Simulation summary

1. tetragonal NbAl3 in I4/mmm, vacancy-mediated migration of Ca, Al-site species + V_Al pair, chemical-potential range cut off by elemental precipitation or spontaneous vacancies, stability against other compounds not imposed: r2SCAN (remark: this method missed its lab check; diffusion in real samples may be far faster) activation energy of diffusion with equilibrium vacancies, Nb-rich 3.30 eV, activation energy of diffusion with equilibrium vacancies, Al-rich 3.94 eV
2. cyclo[CH(SiCl3)CHCHCHCH]* → cyclo[CH(SiCl2)CHCHCHCH]* + Cl* on Si/Ti-terminated Ti5Si3(0001): harmonic transition-state theory on rev-vdW-DF2 (remark: this method missed its lab check on barriers; the program warned about an electronic state) log10 kf(200 °C) in s⁻¹ 7.9, log10 kf(300 °C) in s⁻¹ 8.8, log10 kf(400 °C) in s⁻¹ 9.4, log10 of the reverse rate constant in s⁻¹ at 300 °C, per site at unit coverages -16.1, reactive sticking coefficient at 300 °C (log10) 0.0
3. monoclinic ZrO2 in P21/c, C on O's site next to Ti on Zr's site, charge +1, spin 1/2, on the O site with 3 Zr at a mean 2.09 Å, about C1 symmetry, nucleus: Zr with 6 O at 2.04 to 2.28 Å and 1 C at 2.69 Å, 2.69 Å from the atom with the most spin: PBEsol on HSE06 geometries (remark: hardly checked against measurements for such a metal; this charge is never the stable one; the isotropic part is numerically unsure by about 3 MHz; the isotropic part lacks core polarization) ⁹¹Zr isotropic hyperfine coupling constant -6.18 MHz
4. dissociation of adsorbed SiH(CH3)3 into adsorbed Si(CH3)3 and H on Br-precovered Mo(110) (5.3 Br atoms per nm²), periodic surface cell of 1.12 square nanometres: harmonic transition-state theory on RPBE//rev-vdW-DF2 (remark: the layer rearranges into a higher form than its reference, and a lower one may exist; may be too fast, as any rise to the separated fragments isn't counted; the reactant is unbound in this method, so this means little) log10 kf(200 °C) in s⁻¹ 7.2, log10 kf(300 °C) in s⁻¹ 8.0, log10 kf(400 °C) in s⁻¹ 8.5